DFT results

wurtzite AlN [P63mc], Ge on Al's site next to S on N's site, charge +1, spin 1/2, about Cs symmetry, nucleus: Ge with 3 N at 1.90 to 1.91 Å and 1 S at 2.34 Å, part of the defect and with the most spin by PBEsol on HSE06 geometries (remark: this charge is never the stable one; the isotropic part lacks core polarization) → ⁷³Ge Fermi contact hyperfine interaction -322 MHz, ⁷³Ge anisotropic hf coupling A_aniso (A∥ = A_iso + 2A_aniso) -14.3 MHz